Crystal & Space group & System & Theory & Surface energy [J/m2] \\
\hline
ordered Na$_{3}$Sb$_{0.5}$P$_{0.5}$ & I4$_{1}$/amd, No. 141 & (110) surface & DFT (r2SCAN) & 0.4 \\
Mn$_{2}$CrSbO$_{6}$ & P2$_{1}$, No. 4 & (100) surface & r2SCAN+U & 1.2 \\